a shorted capacitor of wurtzite Al0.67Sc0.33N (0001) between Ti-ended TiN(111) electrodes, 8 cation planes thick, ordered alloy with zigzag chains of the rarer cation, rock-salt TiN strained to fit the film, abrupt single-domain model, with 1 N added for each outermost cation at its top interface, polarized toward the top interface
functional: TASK on r2SCAN+rVV10 geometries
remark: not checked against measurements; the electrode is strained by up to 5.6%
Ez in the film (+z along the out-of-plane polarization): 8.9 MV/cm

H-terminated Si(100)-(2×1) with one H per dimer atom, reaction Si-H* + SiH(NMe2)3 → Si-SiH(NMe2)2* + HNMe2 (ligand exchange on a hydrogen-ended surface), 1.18 nm² supercell
functional: r2SCAN+rVV10
remark: not checked against measurements
adsorption energy of the reactant before it reacts (negative values mean binding): -0.53 eV
reaction energy ΔE, separated reactants → separated products: 0.15 eV
reaction energy from separated reactants to adsorbed products, before desorption: -0.17 eV
desorption energy of the gas-phase product: 0.32 eV

HNEtMe adsorbed on bare Ge(100), with buckled dimers (p(2×2)), molecular adsorption, coverage 0.78 nm⁻²
functional: r2SCAN+rVV10
shortest bond length between an N atom of the adsorbate and an Ge atom of the surface: 2.09 Å
maximum change in C–N bond length upon adsorption: 0.033 Å
maximum change in C–H bond length upon adsorption: -0.013 Å

zinc-blende SiC (3C, F-43m) containing 7.6×10²⁰ Sn atoms/cm³ in place of 1.56% of the Si atoms, periodic dopants in the neutral charge state, lattice vectors of the r2SCAN-relaxed undoped host, spin-orbit effects omitted
functional: TASK on r2SCAN geometries
remark: not checked against measurements
calculated undoped host band gap: 1.990 eV
calculated energy gap between the highest occupied and lowest unoccupied bands of the doped cell on the k-point mesh: 1.984 eV

the aqueous cleavage of the Si-F bond of Si(OSiH3)3-F (a cluster model of fluorinated SiO2) by water (helped by F⁻), 3 further explicit waters, etchant at 1 mol/L, associative path
functional: r2SCAN-D4/SMD//B3LYP-D4
remark: this method missed its lab check
reactant-complex free energy at 25 °C, referenced to the free reactants: 16.9 kJ mol⁻¹
free energy of the Si–O bond-forming transition state TS1 relative to the isolated reactants at 25 °C: 46.8 kJ mol⁻¹
Gibbs energy change from the separated reactants to the first intermediate (adduct) at 25 °C: 28.2 kJ mol⁻¹
G_rel of the 2nd TS (2 H transfers, T = 25 °C, zero at isolated reactants): 33.5 kJ mol⁻¹
relative Gibbs energy of the adduct INT2 (25 °C, separated reactants as zero): 31.3 kJ mol⁻¹
Gibbs free energy of TS3 (Si-F bond cleavage) relative to the separated reactants at 25 °C: 48.4 kJ mol⁻¹

electron-induced dipolar dissociation of gaseous CoOF into O⁻ and CoF⁺
functional: B2GP-PLYP-D3(BJ)//ωB97X-D3(BJ)
remark: not checked against measurements
Eth (thermochemical, 0 K): 11.87 eV

amorphous multicomponent oxide with In, Ga and Zn cations in a mole ratio of 1:3:6, O atom (neighbours Ga at 1.85 Å (which has 4 O), Zn at 1.90 Å (4 O), Ga at 1.90 Å (4 O)), defect-free, melt-quenched sample 4, broadened by 1 eV, energy scale aligned to the experimental peak of ZnO
functional: r2SCAN with half a core hole
remark: not checked against measurements; a learned potential made the glass
maximum cross section σ_max of the sole O K-edge absorption peak: 1.20 Mb

baddeleyite-type hafnium oxide, substitutional Rh on the Hf site, lowest-energy structure taken separately for each charge
functional: DD-r2SCAN
remark: the supercell may bias an open shell's anisotropy; not checked against measurements
lowest principal elastic dipole moment at charge 0 (positive sign: defect expands the lattice): -10.5 eV
P2 (q = 0), elastic dipole tensor eigenvalue with P1 ≤ P2 ≤ P3 (positive for expansion): -2.3 eV
maximum eigenvalue of the elastic dipole tensor Pij for q = 0 (positive = expansive): 0.0 eV

gaseous VF3⁻, quartet, anion of: vanadium trifluoride
functional: ωB97X-D3(BJ)
zero-point vibrational energy: 0.129 eV

As dangling bond (backed by one Al, one Ga and one In) with added F near the interface of Al2O3 on As-terminated In0.5Ga0.5As(001), site in In0.5Ga0.5As, distance to interface 2 = 0.8 Å, lower (001) face with As termination, next to Al2O3
functional: TASK
remark: one site in one model; one charge is only metastable; a lower structure may be missing; the passivant doesn't stay bonded at the defect; the defect moves or rebonds away from this site; a nearby site is lower; a lower state of another sort isn't counted; the same calculation in HSE06 missed its lab check
E(0/-1) − EV, with EV of In0.5Ga0.5As: -1.42 eV

gas-phase reaction TeH(NiPr2) → Te + HNiPr2
functional: r2SCAN-D4//PBE0-D3(BJ)
remark: not checked against measurements; spin-orbit coupling is treated only roughly
reaction enthalpy at 298 K: 44.2 kJ mol⁻¹

dehydrated surface of amorphous SiO2 bearing strained, exposed Si centers and 1.4 free OH groups per square nanometer, reaction O-H* + PH3 → O-PH2* + H2, surface cell area 1.45 nm²
functional: r2SCAN+rVV10
remark: one patch of a glass that a learned potential made; other bonds change too; the slab has a lower form
H-H separation at the saddle point (bond formed in the reaction): 1.01 Å
dTS(P–O) of the bond formed in the reaction: 2.04 Å
dTS(O–H) of the bond cleaved in the reaction: 1.20 Å
dTS(P–H) of the bond cleaved in the reaction: 1.76 Å
lower bound on the imaginary frequency of the transition state: 1491 cm^-1

gas-phase ion-pair formation e⁻ + Ni(acac)2 → Ni(acac)⁺ + acac⁻ + e⁻, acac: acetylacetonato
functional: ωB97M-V//ωB97X-D3(BJ)
remark: not checked against measurements; a ground state's spin is unsure; spin-contaminated
Eth (thermochemical, 0 K): 8.27 eV

N on O's site in amorphous In-Ga oxide (In:Ga = 2:1), at an O site originally bonded to Ga at 1.92 Å, Ga at 1.93 Å, In at 2.12 Å, In at 2.17 Å, Fermi level at the conduction band minimum, against ½N2 and ½O2
functional: r2SCAN
remark: a learned potential made the glass; not checked against measurements, and a related check on crystals missed; a single hole may be bound too weakly; one site in one model
formation energy of the defect in the 0 charge state: 5.04 eV

amorphous multicomponent oxide with In, Ga and Zn cations in a mole ratio of 5:1:3, O atom (bonded to 3 In; 2.89 Å from the defect) at an O vacancy holding two H (charge +2; as one H on metal and a hydroxyl; the missing O was bonded to 3 In and 1 Zn; nearest metals In at 2.1 Å, In at 2.1 Å, In at 2.6 Å, Zn at 2.7 Å and In at 3.6 Å)
functional: HSE06 on r2SCAN geometries
remark: such values missed their lab check; a learned potential made the glass; includes a lasting rearrangement of the glass
electric quadrupole coupling constant C_Q of the O-17 nucleus: 4.96 MHz

wurtzite AlN co-doped with Zn (8.33% of cation sites) and Hf (8.33% of cation sites), (0001) film, -1% biaxial strain, one Al40Zn4Hf4N48 SQS, single-domain
functional: r2SCAN
remark: not checked against measurements
piezoelectric stress coefficient e33: 1.51 C/m²
piezoelectric stress coefficient e31: -0.70 C/m²
piezoelectric stress coefficient e15: -0.37 C/m²
e31,f: -1.21 C/m²